Calculated properties

Within r2SCAN ΔSCF on HSE06 geometries, an O atom (bonded to 1 H at 0.97 Å and 2 Hf at 2.06 to 2.17 Å; bonded to the added H; 0.5 Å into the monoclinic HfO2 from the interface) at an O vacancy with added 2 H (charge +4; 0.9 Å into the amorphous SiO2 from the interface) in a stack of HfO$_2$ (monoclinic, (001) orientation) on SiO$_2$ (amorphous) (remark: atoms' shifts narrowly missed their lab check; one small model of the interface; includes a wider rearrangement of the stack; atoms move off their sites; the passivant doesn't stay bonded at the defect; the defect has rebonded away from its first site) is found to have a ΔE$_B$(O 1s) relative to the same atom in the defect-free system of 1.98 eV. Within transition-state theory on HSE06-D3(BJ)//r2SCAN+rVV10, the etch step (*O)3SiCl + HF(g) + H2O(g) → (*O)2SiClF + *OH + H2O(g) (HF breaking the Si-O back bond, with H2O as the proton's relay) on α-cristobalite SiO2(101) with 4.9 single silanols per nm² (1.63 nm² cell) (remark: r2SCAN+rVV10 missed its lab check on barriers; a higher saddle may lie on the way; a lower path may exist) is found to have a log₁₀[k(25 °C)/s⁻¹] for reaction from the adsorbed complex of -17.5, a log₁₀[k(250 °C)/s⁻¹] for reaction from the adsorbed complex of -4.9 and a log₁₀[k(600 °C)/s⁻¹] for reaction from the adsorbed complex of 1.7. Within DFT (r2SCAN), Sb on Ga's site in wurtzite GaN (P63mc) (net spin 0 μB at charge +2 and 1 μB at charge +1) (remark: from an extrapolated curve; such values missed their lab check) is found to have a relaxation energy in charge state +1, from the equilibrium geometry of charge state +2 of 0.55 eV and a HR factor, q = +1, starting at the q = +2 geometry of 9.4. Within B3LYP-D4/C-PCM, the second transition state in the aqueous cleavage of the Ge-H bond of Ge(OH)3-H by water (3 further explicit waters, in pure water, associative path; at this point: Ge-H breaks and H transfer) is found to have an interatomic distance r(Ge-H) for the bond to the departing group of 1.827 Å and an unsigned wavenumber of the imaginary mode of 577 cm^-1.